Formula; Space group; Case; Method; Remark; Result
InGaZnO4 in a low-density amorphous state at 5.24 g/cm³; -; "O atom (bonded to 2 In and 1 Ga; to 2 In and 2 Ga without the defect; 3.84 Å from the defect) at interstitial H (charge -1; as H on metal; nearest metals Zn at 1.6 Å, Zn at 1.7 Å, Ga at 3.0 Å, In at 3.1 Å and Zn at 3.1 Å)"; r²SCAN; "not checked against measurements; a learned potential made the glass; usually not the lowest form at this charge; includes a lasting rearrangement of the glass; without the cell's charged background, about 0.2 eV higher per unit of positive charge; with the core hole its sign may differ"; "O 1s BE shift (initial state only) vs. mean O BE of the defect-free film -0.19 eV; O 1s binding energy shift without final-state effects, relative to the same atom in the absence of the defect -0.39 eV"
amorphous SiO2 with 4.1 OH per nm²; -; "reaction O-H* + Hf(NMe2)4 → O-Hf(NMe2)3* + HNMe2 (Hf(NMe2)4 = tetrakis(dimethylamido)hafnium) at a full inhibitor layer of benzotriazole (bound by benzotriazole + OH* → C6H4N3* + H2O; 2.1 per nm²), 1.45 nm² cell, gas at 10 Pa"; transition-state theory on rev-vdW-DF2//r²SCAN+rVV10; "not checked against measurements; one patch of a glass that a learned potential made; the slab has a lower form; with estimated vibrations"; "Ea(from adsorbed state, 250 °C) in the Arrhenius rate law 0.74 eV; base-10 logarithm of the unimolecular rate constant from the adsorbed state in s⁻¹ at 250 °C 3.5; log10 of the rate constant of the reverse reaction in s⁻¹ at 250 °C -3.4; Ea,des of the gaseous product at 250 °C (Arrhenius) 0.44 eV; log10 of the rate coefficient for desorption of the gaseous product in s⁻¹ at 250 °C 11.9; log10 of the reaction probability at 250 °C -9.2"
benzene adsorbed on bare Ru(0001); -; coverage 0.99 × 10¹⁴ cm⁻², molecular state; r²SCAN+rVV10; this method missed its lab check; adsorption energy, defined as E(adsorbate/surface) − E(surface) − E(free adsorbate) -2.77 eV
Σ17 (334)[1-10] symmetric tilt grain boundary in CsCl-type NiAl; -; -; r²SCAN; not checked against measurements; "specific grain boundary energy 1.107 J/m²; excess volume per unit area 0.36 Å"
bare, unpassivated (-111) surface of the monoclinic polymorph of ZrO2; -; Br atom (bonded to Zr of the surface) of reacted HBr (split into Br (on Zr) and H (on O)), coverage = 0.75/nm2; r²SCAN ΔSCF on r²SCAN+rVV10 geometries; "its lab check passed, but had no case like this; other products may be lower"; Br 3d5/2 binding energy (referenced to the vacuum level of the adsorbate-free surface, calibrated to one measured line) 73.55 eV
aqueous equilibrium [SiO(OH)3]⁻ + C2H5NO2 ⇌ [Si(C2H4NO2)(OH)4]⁻; -; ligand, in any protonation state: glycinate; ωB97M-V/SMD//B3LYP-D4 with 12 explicit outer waters; not checked against measurements, and ωB97M-V/SMD's mean absolute error on binding constants is 1.8 log units; "decadic logarithm of Keq at 25 °C -7.0; standard Gibbs free energy of reaction at 25 °C 40.2 kJ mol⁻¹"
amorphous Zn2SiO4; -; reaction Zn-O + H2O → Zn-OH + H-O of one molecule with one Zn-O bond, at one 2.09 Å bond picked for a low product, with the attacked Zn bonded to 4 O, and the leaving O to 1 Si and 2 Zn at angles of 97° and 137° to the bond, with the molecule beside it, before it reacts; r²SCAN+rVV10; a learned potential made the glass; "net Bader charge of the zinc atom under attack 1.40 e; partial charge (Bader) on the leaving O -1.48 e; Bader charge q of the O from the incoming molecule -1.28 e; Bader charge q(H) of the transferred atom 0.65 e"
a-HfO2 with a surface OH coverage of 6.7 per nm²; -; "reaction Hf(NMe2)4 → HfC8H24N4(H)* (in which the surface's O-H bond parts, with what it took from the surface in brackets; Hf(NMe2)4 = tetrakis(dimethylamido)hafnium) at a full inhibitor layer of butylamine (bound by BuNH2 + OH* → C4H10N* + H2O; 4.2 per nm²), 1.19 nm² supercell, gas pressure 10 Pa"; transition-state theory on HSE06-D3(BJ)//r²SCAN+rVV10; "not checked against measurements; a product has no bond to the surface, and might desorb; an unconfirmed saddle; one patch of a glass that a learned potential made; the product can fall back, so it assumes a further step that takes 1 s; with estimated vibrations"; "log10(r_net / s⁻¹) per site at 150 °C, competing reactions neglected -26.0; log10(r_net / s⁻¹) per site at 250 °C, competing reactions neglected -25.0; log10(r_net / s⁻¹) per site at 350 °C, competing reactions neglected -24.3"
non-crystalline In–Ga–Zn oxide with [In]:[Ga]:[Zn] = 2:3:1; -; Ga atom (bonded to 5 O at 1.80 to 2.16 Å), pristine structure from quench run 1; r²SCAN with semicore states; "such values missed their lab check; a learned potential made the glass"; quadrupole interaction constant C_Q of the ⁷¹Ga nucleus -13.6 MHz
cubic Cu; Fm-3m, #225; fully relaxed (110)[1-10] shear deformation; r²SCAN; -; minimum acoustic wave modulus ρv_min² (12.2% shear strain) 12.8 GPa
gaseous Re(CF3)(CO)5; -; -; ωB97M-V//PBE0-D3(BJ); -; spin multiplicity 2S+1 of the electronic ground state 1
Si dangling bond back-bonded to three Si atoms near the interface of a Si(001)/SiO2/HfO2 stack; -; interface 4 (lower Si(001) face in contact with SiO2), 0.7 Å into the Si; TASK; "one site in one model; one charge is only metastable; the same calculation in HSE06 failed its lab check"; defect level (+1/0) above EV of silicon -0.31 eV